First-principles data

| Compound | Symmetry | System | Functional | Remark | Vertical emission energy if radiative (hole capture at charge -2) [eV] | Vertical photoionization energy (hole release from charge -1) [eV] |
|---|---|---|---|---|---|---|
| monoclinic HfO2 | P21/c | interstitial C, net spin 1 μB at charge -1 and 0 μB at charge -2, in a metastable form at charge -1 | HISS | one charge is never the lowest (negative U); the host also self-traps holes; such values missed their lab check | 2.83 | 5.30 |